{"compound": "Ag-Zn compound Ag4Zn3", "space_group": "Cmmm", "system": "point defect V_Ag (q = 0) (15-fold site), 28-site supercell, μ_Zn at the Zn-rich limit", "method": "DFT (PBEsol)", "formation energy E_f [eV]": 0.93}
{"compound": "Li4SnSiS6", "space_group": "P1", "method": "SevenNet-0 (machine-learned potential)", "volume [A^3/atom]": 21.4}
{"compound": "Ti-Ta-Mo compound Ti3TaMo8", "space_group": "Immm", "system": "point defect Cr_Mo (next to 9 Mo, 2 Ta and 3 Ti), substituted fraction x = 1/24", "method": "PET-OMat-S (machine-learned potential)", "energy of substitution [eV]": 0.42}
{"compound": "HfGeO4", "space_group": "P4/nbm", "method": "DFT (r2SCAN)", "electron effective mass [m_e]": 1.03}
{"compound": "cesium iridium oxide Cs3IrO4", "space_group": "I4/mmm", "system": "point defect Pt_Ir, substituted fraction x = 1/4", "method": "DFT (PBEsol)", "remark": "doubtful", "energy of substitution [eV]": 1.12}
{"compound": "Sc4As3Te", "space_group": "Cmmm", "system": "point defect S_Te, substituted fraction x = 1/4", "method": "DFT (r2SCAN)", "energy of substitution [eV]": -1.55}
{"compound": "chromium aluminum telluride Cr4AlTe8", "space_group": "F-43m", "method": "hybrid DFT (HSE06)", "net magnetic moment μ [Bohr magnetons per atom]": 0.86}
{"compound": "ordered CsZn1.5Cd2.5PAs2", "space_group": "Fmm2", "method": "N12", "remark": "doubtful: the cell and its end members may not have kept one structure", "E_mix (ref. CsZn4PAs2 and CsCd4PAs2, both P4/mmm) [meV atom⁻¹]": 30.94}
{"compound": "ordered Zr0.5Ti0.5SnSe4", "space_group": "P2", "method": "rev-vdW-DF2", "volume [A^3/atom]": 25.1}
{"compound": "Ti-Mn-Ir compound Ti5MnIr6", "space_group": "P2/m", "method": "hybrid DFT (HSE06)", "remark": "not the ground state", "DOS within ~0.4 eV of EF [states/eV per atom]": 0.392, "spin polarization near the Fermi level [%]": -12.43, "largest local spin magnetic moment μ_spin [Bohr magnetons]": 4.277}
{"compound": "Sr-Mg-Pd compound SrMgPd2", "space_group": "R-3m", "system": "(11-20) surface plane, 13.5 Å thick layer", "method": "BEEF-vdW", "work function φ [eV]": 3.66}
{"compound": "barium thallium antimonide BaTlSb", "space_group": "P63mc", "system": "(10-10) surface plane, 8.4 Å thick layer", "method": "hybrid DFT (HSE06)", "remark": "doubtful: it includes the strain energy of another functional's geometry", "surface energy σ [J m⁻²]": 0.64}
{"compound": "ZnSr2NAs (100) surface", "space_group": "P21/m", "system": "6.5 Å thick layer", "method": "PBEsol+U", "ionisation energy [eV]": 2.28}
{"compound": "calcium titanium oxide CaTi2O4", "space_group": "Cmcm", "system": "point defect Fe_Ti, substituted fraction x = 1/12", "method": "r2SCAN+rVV10", "DOS within ~0.4 eV of EF [states/eV per atom]": 0.346, "spin polarization near the Fermi level [%]": -30.80, "M_tot per cell [Bohr magnetons]": 2.031, "largest local spin magnetic moment μ_spin [Bohr magnetons]": 3.382}
{"compound": "Cs6Ca6SeI17", "space_group": "Cm", "method": "hybrid DFT (HSE06)", "unit-cell parameter a [Å]": 16.12, "cell length b [Å]": 14.00, "c [Å]": 12.04}
{"compound": "Sr-Ag-In-Ga compound SrAg2InGa", "space_group": "Imm2", "method": "r2SCAN+SOC", "DOS within ~0.4 eV of EF [states/eV per atom]": 0.418}
{"compound": "Al3Ga2N3P2", "space_group": "R3m", "system": "point defect In_Al (next to 1 N), substituted fraction x = 1/12", "method": "MS1", "DOS within ~0.4 eV of EF [states/eV per atom]": 0.069}
{"compound": "barium magnesium oxide BaMgO2", "space_group": "P4/nmm", "method": "CAM-B3LYP", "calculated widest gap in the density of states around EF [eV]": 7.353, "calculated E_LUMO − E_HOMO [eV]": 7.353}
{"compound": "potassium gallium bromide K4GaBr5", "space_group": "I4", "system": "point defect V_Br (q = 0) (6-fold site), 30-atom supercell", "method": "DFT (r2SCAN)", "M_tot per cell [Bohr magnetons]": 1, "largest local spin magnetic moment μ_spin [Bohr magnetons]": 0.238}
{"compound": "Ti-V-Pt compound TiVPt6", "space_group": "P4/mmm", "method": "DFT (PBEsol)", "DOS within ~0.4 eV of EF [states/eV per atom]": 0.858, "spin polarization near the Fermi level [%]": 54.39, "largest local spin magnetic moment μ_spin [Bohr magnetons]": 1.415}
{"compound": "Cr-Al compound CrAl", "space_group": "Fd-3m", "method": "LAK", "calculated widest gap in the density of states around EF [eV]": 0.568, "calculated E_LUMO − E_HOMO [eV]": 0.568}
{"compound": "Ru2Rh", "space_group": "P3m1", "method": "DFT (r2SCAN)", "DOS within ~0.4 eV of EF [states/eV per atom]": 0.967}
{"compound": "rhombohedral β-CuCNS", "system": "point defect Mn_Cu, substituted fraction x = 1/8", "method": "DFT (PBEsol)", "energy of substitution [eV]": 1.03}
{"compound": "Ta-Ti-Mo-Pt compound TaTi3Mo2Pt2", "space_group": "I4mm", "method": "OFR2", "remark": "doubtful: it includes the strain energy of another functional's geometry", "ΔEf [eV/atom]": -0.58}
{"compound": "dysprosium ruthenium boride DyRu3B2", "space_group": "P6/mmm", "method": "HISS", "DOS within ~0.4 eV of EF [states/eV per atom]": 0.303, "spin polarization near the Fermi level [%]": 17.69, "largest local spin magnetic moment μ_spin [Bohr magnetons]": 5.180}
{"compound": "lanthanum platinum selenide La6PtSe5", "space_group": "C2/m", "method": "hybrid DFT (HSE06)", "calculated electronic band gap [eV]": 0.00}
{"compound": "KIBr2", "space_group": "R-3m", "system": "point defect Te_Br, substituted fraction x = 1/14", "method": "DFT (PBEsol)", "energy of substitution [eV]": 1.73}
{"compound": "Pd-Al compound PdAl3", "space_group": "Pnma", "system": "(100) surface plane, 16.8 Å thick layer", "method": "r2SCAN+D3(BJ)", "work function φ [eV]": 4.17}
{"compound": "barium indium germanide BaInGe", "space_group": "P3m1", "system": "point defect Ge_In (q = 0), 27-atom supercell", "method": "DFT (r2SCAN)", "average outward displacement of the defect's nearest neighbors [Å]": -0.099, "largest host-atom relaxation distance [Å]": 0.101}
{"compound": "potassium lanthanum bismuth selenide K2LaBiSe4", "space_group": "P2/m", "method": "LAK", "ΔEf [eV/atom]": -1.48}
{"compound": "Sr-Au-Al compound Sr2AuAl7", "space_group": "P4mm", "method": "OFR2", "DOS within ~0.4 eV of EF [states/eV per atom]": 0.302}
{"compound": "InBa2O3Br (100) surface", "space_group": "P4/nmm", "system": "8.5 Å thick layer", "method": "DFT (PBEsol)", "electron affinity χ [eV]": 3.41}